First-principles data

Calculations on an ErSb (100) [Fm3̄m] contact to LiI (100) [Fm3̄m] with r2SCAN+rVV10 with HSE06 band edges (remark: this method failed a lab check: a barrier's change between two metals on one substrate; 4f levels left out) yield an n-SBH of 2.24 eV and a p-SBH of 2.73 eV. Calculations on the RuB₂/β-Ga₂O₃ (100) interface with r2SCAN with HSE06 band edges (remark: this method failed its lab check) yield an n-SBH of 0.23 eV and a p-SBH of 3.96 eV. Calculations on a TaC (100) contact to 1L-PdS₂ with r2SCAN+rVV10 with HSE06 band edges (remark: this method failed a lab check: a barrier's change between two contacts, against spectra) yield an n-SBH of 0.653 eV and a p-SBH of 1.584 eV. Calculations on a Cu₆Sn₅ (100) [C2/c] contact to KTaO₃ (110) [Pm3̄m] with r2SCAN+rVV10 with HSE06 band edges (remark: this method failed a lab check: a barrier's change between two metals on one substrate) yield an n-SBH of -0.22 eV and a p-SBH of 3.65 eV. Calculations on a TiN (001)/SiC (110) (zinc blende type) stack with r2SCAN+rVV10 with HSE06 band edges yield an n-SBH of 0.69 eV. With r2SCAN with HSE06 band edges, we obtain for PtGe2 on InGaP2(110) (remark: this method failed a lab check: a barrier's change between two contacts on one III–V crystal; this method failed a lab check: a barrier's change between two nitrides or other such compounds on Si or Ge) an n-SBH of 1.18 eV and a p-SBH of 0.55 eV. Calculations on LaNi3 on InAlAs2(001) with r2SCAN with HSE06 band edges (remark: this method failed its lab check) yield an n-SBH of 0.13 eV and a p-SBH of 1.23 eV. Calculations on the Cu/InGaP₂ (001) interface with r2SCAN with HSE06 band edges (remark: this method failed a lab check: a barrier's change between two contacts on one III–V crystal; this method failed a lab check: a barrier's change between two nitrides or other such compounds on Si or Ge) yield an n-SBH of 0.81 eV and a p-SBH of 0.92 eV. Calculations on a Ni (110) contact to 1L-MoTe₂ with r2SCAN+rVV10 with HSE06 band edges (remark: this method failed a lab check: a barrier's change between two contacts, against spectra) yield an n-SBH of 0.71 eV and a p-SBH of 0.666 eV. With r2SCAN+rVV10 with HSE06 band edges, we obtain for a FeNi₃ (111) [Pm3̄m] contact to AlTaO₄ (010) [Pbcn] (remark: this method failed a lab check: a barrier's change between two metals on one substrate) an n-SBH of 1.32 eV and a p-SBH of 3.66 eV. With r2SCAN with HSE06 band edges, we obtain for the TaRu/AlN (0001̄) interface (remark: this method failed its lab check) an n-SBH of 2.36 eV and a p-SBH of 3.24 eV. Calculations on the MoIr/SiGe (110) interface with r2SCAN with HSE06 band edges (remark: this method failed its lab check) yield an n-SBH of 0.75 eV and a p-SBH of 0.28 eV. With r2SCAN+rVV10 with HSE06 band edges, we obtain for Fm-3m HoAs(100) on R-3m MgB9N(0001) (remark: this method failed a lab check: a barrier's change between two metals on one substrate; 4f levels left out) an n-SBH of 1.20 eV and a p-SBH of 1.16 eV. Calculations on a CoAl (110)/β-NaFeO2-structured MgSiN₂ (100) stack with r2SCAN+rVV10 with HSE06 band edges yield an n-SBH of 3.01 eV. Calculations on the Zr₃Ga₂/SiGe (110) interface with r2SCAN with HSE06 band edges (remark: this method failed its lab check) yield an n-SBH of 0.50 eV and a p-SBH of 0.53 eV. Calculations on a Tb (101̄0) [P6₃/mmc] contact to BaSrTi₂O₆ (110) [I4mm] [perovskite (100)] with r2SCAN+rVV10 with HSE06 band edges (remark: this method failed a lab check: a barrier's change between two metals on one substrate; 4f levels left out) yield an n-SBH of 0.01 eV and a p-SBH of 3.29 eV. With r2SCAN with HSE06 band edges, we obtain for the VPt₃/InGaP₂ (001) interface (remark: this method failed its lab check) an n-SBH of 0.67 eV and a p-SBH of 1.07 eV. With r2SCAN with HSE06 band edges, we obtain for the LaPb₃/c-BN (001) interface (remark: this method failed its lab check) an n-SBH of 4.28 eV and a p-SBH of 1.50 eV. In the lab, Au on Al2O3 (amorphous) shows a Schottky barrier for electrons of 4.1 eV (ALD film on (100) Si, not crystallized, internal photoemission). With r2SCAN+rVV10 with HSE06 band edges, we obtain for Au(111) on Al2O3(11−20) (corundum structure) an n-SBH of 3.44 eV. Calculations on a NiSi (001) [Pnma] contact to SrTiO₃ (100) [Pm3̄m] with r2SCAN+rVV10 with HSE06 band edges (remark: this method failed a lab check: a barrier's change between two metals on one substrate) yield an n-SBH of 0.22 eV and a p-SBH of 3.12 eV. With r2SCAN with hybrid band edges, we obtain for an a-Zr₀.₉Ba₀.₁O₁.₃₈N₀.₃₅/GaN stack (remark: a learned potential made the glass; this method failed a lab check: barrier for electrons) a conduction band offset of Zr₀.₉Ba₀.₁O₁.₃₈N₀.₃₅ with respect to GaN of 1.191 eV. Calculations on a Ta₂C (0001) [P3̄m1] contact to MgS (100) [Fm3̄m] with r2SCAN+rVV10 with HSE06 band edges (remark: this method failed a lab check: a barrier's change between two metals on one substrate) yield an n-SBH of 0.22 eV and a p-SBH of 3.61 eV. With r2SCAN with HSE06 band edges, we obtain for the Zr/CdTe (001) interface (remark: this method failed a lab check: a barrier's change between two contacts on one III–V crystal; this method failed a lab check: a barrier's change between two nitrides or other such compounds on Si or Ge) an n-SBH of 0.45 eV and a p-SBH of 0.79 eV. Calculations on NbRh on c-BN(110) with r2SCAN with HSE06 band edges (remark: this method failed its lab check) yield an n-SBH of 3.02 eV and a p-SBH of 2.76 eV. Calculations on amorphous AlNbO4 on GaN with r2SCAN with hybrid band edges (remark: a learned potential made the glass; this method failed a lab check: barrier for electrons) yield a conduction band offset of AlNbO₄ with respect to GaN of 1.295 eV. Calculations on Pd2B on F-terminated diamond(110) with r2SCAN with HSE06 band edges (remark: this method failed its lab check) yield an n-SBH of 0.61 eV and a p-SBH of 4.68 eV. Calculations on a Ni₃S₂ (101̄1) [R32] contact to MgAl₂O₄ (100) [Fd3̄m] with r2SCAN+rVV10 with HSE06 band edges (remark: this method failed a lab check: a barrier's change between two metals on one substrate) yield an n-SBH of 3.23 eV and a p-SBH of 4.04 eV. Calculations on a Cu (001)/Si₃N₄ (101̄0) (β-silicon nitride type) stack with r2SCAN+rVV10 with HSE06 band edges yield an n-SBH of 3.40 eV. Calculations on the YTe/ZnSe (110) interface with r2SCAN with HSE06 band edges (remark: this method failed its lab check) yield an n-SBH of 0.65 eV and a p-SBH of 1.64 eV. With r2SCAN+rVV10 with HSE06 band edges, we obtain for a K (110)/wurtzite-structured BeO (112̄0) stack an n-SBH of 3.01 eV. Calculations on the Au/BeTe (110) interface with r2SCAN with HSE06 band edges (remark: this method failed a lab check: a barrier's change between two contacts on one III–V crystal; this method failed a lab check: a barrier's change between two nitrides or other such compounds on Si or Ge) yield an n-SBH of 1.67 eV and a p-SBH of 0.74 eV. With r2SCAN+rVV10 with HSE06 band edges, we obtain for a Co₂AlSi₂ (011̄1) [P3̄m1] contact to ScAl₃N₄ (010) [Cm] [wurtzite (11-20)] (remark: this method failed a lab check: a barrier's change between two metals on one substrate) an n-SBH of 2.11 eV and a p-SBH of 2.93 eV.